DFT results

With DFT (PBE), we obtain for the (100) surface of tetragonal SrTiO3 (I4/mcm) (5.6 Å film) an electron affinity χ of 2.3 eV. In the lab, SrTiO3 (perovskite, Pm-3m) shows an electron affinity of 4.1 eV.